P21/c La2SiO5(010) on P6322 BaAl2O4(0001); r2SCAN+rVV10 with HSE06 band edges; valence band offset Ev(La2SiO5) − Ev(BaAl2O4): 0.10 eV; conduction band offset Ec(La2SiO5) − Ec(BaAl2O4): 0.70 eV
monoclinic Al2O3(100)/BAs(110) heterostructure; r2SCAN+rVV10 with HSE06 band edges; valence band offset Ev(Al2O3) − Ev(BAs): -2.54 eV; conduction band offset Ec(Al2O3) − Ec(BAs): 2.34 eV